Calculated properties

InAsO4·H2O [P-1] / r²SCAN / r.m.s. amplitude of vibration of arsenic parallel to the a axis at 298 K 0.076 Å / root-mean-square displacement of arsenic atoms along b at 298 K 0.071 Å / As c-axis RMS displacement at 298 K 0.074 Å / r.m.s. amplitude of vibration of oxygen parallel to the a axis at 298 K 0.099 Å / root-mean-square displacement of oxygen atoms along b at 298 K 0.097 Å / O c-axis RMS displacement at 298 K 0.117 Å
tetragonal cadmium mercury tetrathiocyanate (HgCd(SCN)<sub>4</sub>) [I-4, No. 82] / r²SCAN / N c-axis RMS displacement at 298 K 0.272 Å / root-mean-square displacement of nitrogen perpendicular to the c axis at 298 K 0.218 Å / S c-axis RMS displacement at 298 K 0.216 Å / root-mean-square displacement of sulfur perpendicular to the c axis at 298 K 0.198 Å
ZnMnSnO4 [P4122] / r2SCAN+U / Zn c-axis RMS displacement at 298 K 0.082 Å / root-mean-square displacement of zinc perpendicular to the c axis at 298 K 0.083 Å / Mn c-axis RMS displacement at 298 K 0.080 Å / root-mean-square displacement of manganese perpendicular to the c axis at 298 K 0.078 Å / Sn c-axis RMS displacement at 298 K 0.065 Å / root-mean-square displacement of tin perpendicular to the c axis at 298 K 0.064 Å
rhombohedral B6O18Pb8Zn [R-3] / r²SCAN / O c-axis RMS displacement at 298 K 0.151 Å / root-mean-square displacement of oxygen perpendicular to the c axis at 298 K 0.130 Å
α-calcium dihydride / r²SCAN / r.m.s. amplitude of vibration of calcium parallel to the a axis at 298 K 0.090 Å / root-mean-square displacement of calcium atoms along b at 298 K 0.090 Å / Ca c-axis RMS displacement at 298 K 0.092 Å / r.m.s. amplitude of vibration of hydrogen parallel to the a axis at 298 K 0.158 Å / root-mean-square displacement of hydrogen atoms along b at 298 K 0.158 Å / H c-axis RMS displacement at 298 K 0.154 Å
tetragonal CrGaCoO<sub>4</sub> [P4<sub>1</sub>22, No. 91] / r2SCAN+U / O c-axis RMS displacement at 298 K 0.067 Å / root-mean-square displacement of oxygen perpendicular to the c axis at 298 K 0.067 Å
rhombohedral Ba<sub>7</sub>IrB<sub>6</sub>O<sub>18</sub> [R-3, No. 148] / r²SCAN / O c-axis RMS displacement at 298 K 0.099 Å / root-mean-square displacement of oxygen perpendicular to the c axis at 298 K 0.108 Å
monoclinic Be<sub>2</sub>(AsO<sub>4</sub>)(OH)·2H<sub>2</sub>O [P2<sub>1</sub>/c, No. 14] / r2SCAN+rVV10 / r.m.s. amplitude of vibration of beryllium parallel to the a axis at 298 K 0.105 Å / root-mean-square displacement of beryllium atoms along b at 298 K 0.098 Å / Be c-axis RMS displacement at 298 K 0.104 Å / r.m.s. amplitude of vibration of hydrogen parallel to the a axis at 298 K 0.181 Å / root-mean-square displacement of hydrogen atoms along b at 298 K 0.164 Å / H c-axis RMS displacement at 298 K 0.166 Å
tetragonal ZrHfSi<sub>2</sub>O<sub>8</sub> [I-4m2, No. 119] / r²SCAN / O c-axis RMS displacement at 298 K 0.063 Å / root-mean-square displacement of oxygen perpendicular to the c axis at 298 K 0.076 Å
BiMg2IrO8 [Cmmm] / r²SCAN / r.m.s. amplitude of vibration of iridium parallel to the a axis at 298 K 0.061 Å / root-mean-square displacement of iridium atoms along b at 298 K 0.057 Å / Ir c-axis RMS displacement at 298 K 0.049 Å / r.m.s. amplitude of vibration of oxygen parallel to the a axis at 298 K 0.085 Å / root-mean-square displacement of oxygen atoms along b at 298 K 0.091 Å / O c-axis RMS displacement at 298 K 0.073 Å
monoclinic Zr<sub>3</sub>Sr<sub>2</sub>O<sub>8</sub> [C2/m, No. 12] / r²SCAN / r.m.s. amplitude of vibration of oxygen parallel to the a axis at 298 K 0.085 Å / root-mean-square displacement of oxygen atoms along b at 298 K 0.083 Å / O c-axis RMS displacement at 298 K 0.084 Å
Ti5Si3 [P63/mcm] / r²SCAN / Ti c-axis RMS displacement at 298 K 0.066 Å / root-mean-square displacement of titanium perpendicular to the c axis at 298 K 0.063 Å / Si c-axis RMS displacement at 298 K 0.080 Å / root-mean-square displacement of silicon perpendicular to the c axis at 298 K 0.062 Å